DFT results

According to HSEsol, KAlGe in Pnma has a calculated min. direct gap of 0.75 eV, a calculated energy gap including spin-orbit interaction of 0.39 eV, a density ρ of 3.41 g/cc and a ΔE vs. competing phases of 89 meV atom⁻¹. At the r2SCANh level, Zn4SbSe2Br in I-42m, no. 121 shows a calculated min. direct gap of 2.06 eV, a calculated energy gap including spin-orbit interaction of 1.83 eV, a density ρ of 5.08 g/cc and a ΔE vs. competing phases of 41 meV atom⁻¹. According to DFT (PBEsol), InVO4 in I41/a has a calculated min. direct gap of 1.71 eV. At the r2SCAN meta-GGA level, Ga2GeO5 in Pnnm shows a calculated min. direct gap of 2.78 eV. At the HSE06 hybrid DFT level, Na2MgSc2Te5 in C2/m shows a calculated min. direct gap of 1.46 eV and a calculated energy gap including spin-orbit interaction of 1.16 eV. According to HSE06+D3, FeSc2TaS6 in P-31m, no. 162 has a calculated min. direct gap of 0.38 eV and a density ρ of 4.52 g/cc. According to r2SCAN meta-GGA, Ba2O(O2) in C2/m has a calculated min. direct gap of 2.90 eV. According to r2SCAN+rVV10, HgIn2Te2 in P-3m1, no. 164 has a calculated min. direct gap of 0.77 eV.